First-principles data

NHNH(ads) on F-precovered Ru(0001) with an F areal density of 9.8 × 10^14 cm⁻², slab area 1.02 × 10⁻¹⁴ cm² per cell | rev-vdW-DF2 | shortest adsorbate-to-substrate N–Ru bond distance: 2.08 Å | N–H bond distance in the adsorbate: 1.04 Å | r(N–N) within the adsorbate: 1.34 Å
tBuNH2 adsorbed on bare RuAl(110), molecularly adsorbed at 1.00 per nm² | r²SCAN+rVV10 | shortest N(adsorbate)-Ru(surface) bond length: 2.25 Å | largest change in C-N bond length on adsorption: 0.029 Å | largest change in C-H bond length on adsorption: 0.018 Å | largest C-C bond length change upon adsorption: -0.012 Å
SiF2N(CH3)2 adsorbed on Ru/Si-terminated CsCl-type RuSi(110) | rev-vdW-DF2 | shortest adsorbate-to-substrate N–Ru bond distance: 2.31 Å | shortest adsorbate-to-substrate Si–Ru bond distance: 2.35 Å | C–N bond distance in the adsorbate: 1.49 Å | N–Si bond distance in the adsorbate: 1.85 Å | Si–F bond distance in the adsorbate: 1.62 Å